DFT results

[RPBE] S diffusion along the coincidence-site-lattice interface between Ir(111) and O-terminated α-quartz SiO2(0001), commensurate 13:4 interface supercell, rotated 13.9°, SiO2 strained -0.4%/-0.4% (remark: the same calculation in r2SCAN missed its lab check; an idealized interface): solute segregation energy from the preferred site in bulk iridium (negative for binding) = -2.88 eV
[RPBE] O at the Σ9 (221)[1-10] symmetric tilt grain boundary in fcc Ir, segregant areal density 1.13 nm^-2 (remark: the same calculation in r2SCAN missed its lab check): E_seg at the most stable site (reference: most stable site in bulk Ir, negative = bound) = -0.86 eV